rev-vdW-DF2//r²SCAN+rVV10 gives gaseous Al(NMe2)3 (remark: only r2SCAN+rVV10 has a lab check's verdict) a ΔE for 2 monomers → dimer, per dimer of -1.89 eV.
RPBE//r²SCAN+rVV10 gives gaseous GaF2(C2H5) (remark: only r2SCAN+rVV10 has a lab check's verdict) a ΔE for 2 monomers → dimer, per dimer of -1.12 eV.
HSE06-D3(BJ)//r²SCAN+rVV10 predicts that gaseous InHF2 (remark: only r2SCAN+rVV10 has a lab check's verdict) has a ΔE for 2 monomers → dimer, per dimer of -2.01 eV.